Q: What does HSE give for W2IrNi (No. 25) (remark: doubtful: differences from other cells or methods may come from unequal k-meshes, smearings or other settings; without LO-TO splitting)?
A: The maximum zone-center phonon frequency (no LO-TO splitting) is 229 cm^-1.

Q: What does GGA-PBEsol give for In2Ga4PAs5 (Pmm2) (remark: without LO-TO splitting)?
A: The maximum zone-center phonon frequency (no LO-TO splitting) is 354 cm^-1.